Gd2W3O12 [C2/c]; r2SCAN; elastic constant (C44) 35.3 GPa; elastic constant (C55) 28.0 GPa; elastic constant (C66) 43.9 GPa; elastic constant (C15) -3.3 GPa; elastic constant (C25) -6.6 GPa; elastic constant (C35) 11.7 GPa
BiAsTe$_3$ [P2$_1$/m]; r2SCAN+rVV10; elastic constant (C11) 43.1 GPa; elastic constant (C12) 15.8 GPa; elastic constant (C13) 22.4 GPa; elastic constant (C22) 66.7 GPa; elastic constant (C23) 19.3 GPa; elastic constant (C33) 46.3 GPa
CoSeO3·2H2O [P2_1/c]; r2SCAN+U; elastic constant (C46) -4.6 GPa
In$_3$Zr$_7$ [C2/m]; r2SCAN; elastic constant (C11) 164 GPa; elastic constant (C12) 75.7 GPa; elastic constant (C13) 51.2 GPa; elastic constant (C22) 130 GPa; elastic constant (C23) 87.0 GPa; elastic constant (C33) 157 GPa